Computed values

monoclinic HfO2, N(O)-Ba(Hf) pair, charge +2, spin 1/2, on the O site with 3 Hf at a mean 2.08 Å, about C1 symmetry, nucleus: O with 1 N at 1.34 Å, 2 Hf at 2.11 to 2.53 Å and 1 Ba at 2.46 Å, 1.34 Å from the atom with the most spin by HSE06 => ¹⁷O principal hyperfine coupling constant (smallest in magnitude) 11.5 MHz, principal component of A(¹⁷O) with the second-largest magnitude 14.0 MHz, oxygen-17 hyperfine interaction tensor eigenvalue farthest from zero -66.5 MHz, core-polarisation term of the isotropic ¹⁷O HFCC 19.6 MHz